- CdTi4SiC2 (P-6m2, no. 187), using the Ti4InSiC2 cell parameters: PET-OMAD-S (machine-learned potential) c44 66.89 GPa, Poisson's ratio ν_H in the Hill approximation 0.254, longitudinal sound velocity v_l (polycrystalline) 6.572 km s⁻¹, polycrystalline shear wave velocity 3.776 km s⁻¹, elastic Debye temperature θ_D 522.9 K
- Si2H7NS (Cc, no. 9): r2SCAN+rVV10 (remark: doubtful) harmonic mean of the directional hole effective masses 1.798 m0